Task: estimate the DFT (PBEsol) result for the (11-20) face of MgScCu2Ga2 (P-3m1) (film thickness 10.6 Å).
Answer: density of states within about 0.2 eV of the Fermi level 0.489 states/eV per atom

Q: What does DFT (PBEsol) give for a Pt-on-Ir substitution in SrLaIr (P21/m) (substituted fraction x = 1/8)?
A: The density of states within about 0.4 eV of the Fermi level is 0.580 states/eV per atom.

Task: estimate the MACE-MPA-0 (machine-learned potential) result for the (10-10) face of Ti2Si (P-62m) (film thickness 17.7 Å).
Answer: surface energy 2.13 J/m2

Task: estimate the r2SCAN meta-GGA result for CuNi3V4O14 (P1).
Answer: bulk modulus 96 GPa

Q: What does r2SCAN meta-GGA give for the (100) face of BaSrMg2Bi4 (I4mm) (film thickness 4.6 Å)?
A: The surface energy is 0.47 J/m2.

Q: What does r2SCAN meta-GGA give for the (100) face of BaSrRu2O6 (I-42m) (film thickness 5.6 Å)?
A: The density of states within about 0.2 eV of the Fermi level is 0.316 states/eV per atom, the spin polarisation near the Fermi level is -92.67 % and the largest spin moment on one atom is 1.112 μB.

Q: What does HSE06 hybrid DFT give for TiW2MoAl12 (Pmm2)?
A: The density of states within about 0.4 eV of the Fermi level is 0.288 states/eV per atom.

Task: estimate the HSE06 hybrid DFT result for the (10-10) face of GdPdSb (P63mc) (film thickness 11.8 Å).
Answer: work function 4.40 eV

Q: What does HSE06 hybrid DFT give for a (100) thin film of RbMgAgTe2 (film thickness ~9 Å)?
A: The ionization energy is 4.67 eV.

Task: estimate the r²SCAN+D3(BJ) result for an isolated sheet of WMo4S4Se6 (Cm) (1 ML) (remark: doubtful).
Answer: ionization energy 5.86 eV

Q: What does BEEF-vdW give for the (110) face of InSn (I41/amd) (film thickness 8.6 Å)?
A: The work function is 4.03 eV.

Task: estimate the r2SCAN meta-GGA result for a (110) thin film of Fe5WSi4 (thickness ≈ 8 Å, indices referred to the ordered cell).
Answer: work function 4.83 eV